formula; system; method; remark; total electron-impact ionization cross section at 100 eV [Å²]; total electron-impact ionization cross section at 200 eV [Å²]; total electron-impact ionization cross section at 500 eV [Å²]; total electron-impact ionization cross section at 1000 eV [Å²]
gaseous ZnClI; name: chloroiodozinc; binary-encounter-Bethe (BEB) theory on G0W0 levels//ωB97X-D3(BJ); not checked against measurements; 10.8; 8.52; 5.16; 3.22
gaseous SiOCl; name: chlorooxosilicon; binary-encounter-Bethe (BEB) theory on G0W0 levels//ωB97X-D3(BJ); not checked against measurements; 7.59; 6.01; 3.52; 2.13
gaseous SiH2BrI; name: bromoiodosilane; binary-encounter-Bethe (BEB) theory on G0W0 levels//ωB97X-D3(BJ); not checked against measurements; 12.4; 9.04; 4.96; 2.92
gaseous PHCl2; name: dichlorophosphine; binary-encounter-Bethe (BEB) theory on G0W0 levels//ωB97X-D3(BJ); not checked against measurements; 10.1; 7.68; 4.33; 2.58
gaseous TaCl3(OiPr)2; name: trichlorodiisopropoxotantalum; binary-encounter-Bethe (BEB) theory on G0W0 levels//ωB97X-D3(BJ); not checked against measurements; 34.3; 27.2; 15.9; 9.65
gaseous TeO2; name: tellurium dioxide; binary-encounter-Bethe (BEB) theory on G0W0 levels//ωB97X-D3(BJ); not checked against measurements; 7.52; 6.16; 3.71; 2.27
gaseous H3PO3; name: phosphonic acid; binary-encounter-Bethe (BEB) theory on G0W0 levels//ωB97X-D3(BJ); not checked against measurements; 8.42; 7.16; 4.44; 2.75
gaseous TiClBr3; name: tribromochlorotitanium; binary-encounter-Bethe (BEB) theory on G0W0 levels//ωB97X-D3(BJ); not checked against measurements; 18.0; 13.8; 7.82; 4.68